DFT results

- a-In–Ga–Zn–O with cation ratio In:Ga:Zn = 2:1:1, O atom (bonded to 2 In, 1 Ga and 1 Zn; 2.76 Å from the defect) at an O vacancy (charge 0; the missing O was bonded to 1 In and 2 Ga; nearest metals Ga at 1.1 Å, Ga at 1.7 Å, In at 2.6 Å, In at 3.0 Å and Zn at 3.3 Å): r²SCAN (remark: such values missed their lab check; a learned potential made the glass; the sign means little, as η is near 1) ¹⁷O C_Q -3.35 MHz, quadrupolar asymmetry parameter ηQ 0.94
- ZrS2 in P-3m1, 1T polytype, in shear on (0001) along [-1100], other stresses relaxed: rev-vdW-DF2 (remark: the same calculation in r2SCAN+rVV10 missed its lab check; the indices depend on the axes' setting, which may be turned 180° about c from the usual one) theoretical shear strength at the first true-stress peak 0.90 GPa